DFT results

Q: What does r2SCAN give for CsK$_3$Tl$_4$O$_4$ (P1)?
A: The mean electronic relative permittivity is 4.569 and the long-wavelength refractive index (mean over directions) is 2.137.

Task: estimate the PBE+D3(BJ) result for vanadium substituting for molybdenum (site 1 of 2) in W$_2$Mo$_2$Se$_5$Te$_3$ (P3m1) (1/6 substitution).
Answer: lattice constant a 3.359 Å, lattice constant c 26.04 Å, mean distance from the doped site to its 6 nearest neighbours 2.569 Å and change in volume per atom -0.368 %

Q: What does PET-OMat-S (machine-learned potential) give for a neutral carbon-site vacancy in a sheet of GeC (32-atom supercell, Ge-rich conditions)?
A: The defect formation energy is 3.4 eV.

Q: What does PBE give for ScZnInO$_4$ (R3m)?
A: The elastic constant C13 is 84.46 GPa, the elastic constant C33 is 211.2 GPa, the elastic constant C44 is 50.73 GPa, the Poisson's ratio (Hill average) is 0.337, the longitudinal speed of sound in a polycrystal is 6.345 km/s and the transverse speed of sound in a polycrystal is 3.145 km/s.

Q: What does PBEsol give for the Vac(Al)⁰ defect in HgFeAl4S8 (F-43m, no. 216) (28-atom supercell, referenced to the pure elements)?
A: The defect formation energy is 5.0 eV.

Q: What does PBE give for a neutral indium antisite on the aluminum site in ordered In$_{0.5}$Al$_{0.5}$Te (R-3m) (28-site supercell)?
A: The mean outward shift of the defect site's first shell of neighbours is 0.195 Å and the largest shift of a host atom is 0.207 Å.

Q: What does PBEsol give for a neutral gallium antisite on the zinc site in Zn$_2$Ga$_3$AlO$_8$ (R-3m) (28-site supercell)?
A: The mean outward shift of the defect site's first shell of neighbours is -0.040 Å and the largest shift of a host atom is 0.053 Å.

Task: estimate the r2SCAN result for MgRuN2 (R3m).
Answer: density of states within about 0.4 eV of the Fermi level 0.505 states/eV per atom

Q: What does PBE give for a neutral Li interstitial in SiGe (P1) (32-atom cell, Ge-rich) (remark: doubtful: it includes the strain energy of another functional's geometry)?
A: The defect formation energy is 0.4 eV.

Task: estimate the HSE06@PBE result for the (11-20) InAl$_2$Sb$_3$ surface (P3m1) (slab thickness = 6.7 Å).
Answer: electron affinity 4.5 eV

Q: What does PBE give for nitrogen substituting for oxygen (3-fold site) in HfZr$_2$TiO$_8$ (P-42m) (6.25% N-doped)?
A: The net spin moment of the cell is 1 μB and the largest spin moment on one atom is 0.479 μB.

Q: What does LDA give for a free-standing 2D crystal of SbGaSe$_2$Te (R3m) (1-layer-thick film) (remark: doubtful)?
A: The electron affinity is 4.6 eV.

Q: What does PBEsol give for SiGe$_2$N$_4$ (P1)?
A: The lattice constant a is 5.865 Å, the lattice constant b is 8.088 Å and the lattice constant c is 8.097 Å.

Task: estimate the r2SCAN+D3(BJ) result for lithium substituting for germanium in MgGePb$_2$N$_4$ (I-4) (1/4 substitution).
Answer: density of states within about 0.4 eV of the Fermi level 0.214 states/eV per atom

Q: What does PBE give for the (100) orthorhombic MgGeN$_2$ surface (slab thickness = 13.7 Å) (remark: doubtful: it includes the strain energy of another functional's geometry)?
A: The surface energy is 1.6 J/m2.

Task: estimate the PBE result for a neutral antimony antisite on the tellurium site (site 1 of 4) in a sheet of BiSb$_3$Se$_2$Te$_4$ (20-site supercell).
Answer: height between the outermost atoms 7.204 Å, mean outward shift of the defect site's first shell of neighbours -0.088 Å and largest shift of a host atom 0.173 Å

Q: What does vdW-DF-cx give for a neutral gallium antisite on the zinc site in InGaZnO$_4$ (R3m) (relative to the pure elements, supercell of 28 atoms) (remark: doubtful: it includes the strain energy of another functional's geometry)?
A: The defect formation energy is 0.2 eV.

Q: What does LDA give for K$_2$TaNbO$_6$ (Fm-3m) (remark: doubtful: it includes the strain energy of another functional's geometry)?
A: The energy of mixing from KNbO3 and KTaO3 in the Pm-3m structure is 0.361 meV/atom.

Task: estimate the AM05 result for the (0001) surface of hcp Ru (P63/mmc) (6.4 Å film).
Answer: surface energy 2.9 J/m2

Q: What does HSE06@PBE give for a free-standing 2D crystal of ordered InSe$_{0.75}$S$_{0.25}$ (Cm) (1-layer-thick film)?
A: The calculated smallest direct gap is 2.453 eV.

Q: What does PET-MAD-S 1.6 (machine-learned potential) give for the (001) TiO$_2$ surface (Pnma) (slab thickness = 13.6 Å)?
A: The surface energy is 0.8 J/m2.
Measurements on TiO2 (rutile, P42/mnm) find a mean surface energy of 2.2 J/m² (anhydrous surface).

Q: What does r2SCAN+D3(BJ) give for a sheet of MoSeTe (Pnma) (3 layers)?
A: The electron affinity is 3.9 eV.

Task: estimate the MACE-MPA-0+D3(BJ) (machine-learned potential) result for a sheet of MoSSe (P-3m1) (1 layer).
Answer: cleavage energy 0.5 J/m2

Task: estimate the PET-OMat-S (machine-learned potential) result for Ni8Ag2Cu2Sn3Sb (I4/mmm).
Answer: volume 14 Å³/atom